Computed values

[r²SCAN+rVV10] NO on the bare (111) surface of bixbyite In2O3, molecularly adsorbed at 0.56 per nm² (remark: a self-trapped state could be lower; the gap nearly closes, so it's sensitive to the cell and method): nonlocal dispersion component of E_ads = -0.17 eV, change in zero-point vibrational energy on adsorption = 0.09 eV, highest harmonic ν̃ of the adsorbate = 1394 cm-1
[r²SCAN+rVV10] O3 adsorbed on bare Nb(110), coverage 0.81 per nm², reacted: split into 3 × O (on Nb), 2 O-O bonds opened: nonlocal dispersion component of E_ads = -0.22 eV
[r²SCAN+rVV10] ZrCp(NMe2)3 adsorbed on fluorinated rutile SnO2(110), with 4.7 terminal F and 4.7 bridging F per nm², molecularly adsorbed at 0.78 per nm² (remark: the gap nearly closes, so it's sensitive to the cell and method; a lower structure may have been missed; at best metastable, as a reacted form is lower in r2SCAN+rVV10): nonlocal dispersion component of E_ads = -0.81 eV
[r²SCAN+rVV10] In(CH3)3/Re(0001) (clean surface), coverage 0.95 per nm², reacted: split into InCH3 (on Re) and 2 × CH3 (on Re), 2 In-C bonds opened: nonlocal dispersion component of E_ads = -0.74 eV
[r²SCAN+rVV10] ClF3 adsorption complex on clean Pd(111), coverage 0.95 per nm², reacted: split into Cl (on Pd) and 3 × F (on Pd), 3 Cl-F bonds opened: nonlocal dispersion component of E_ads = -0.44 eV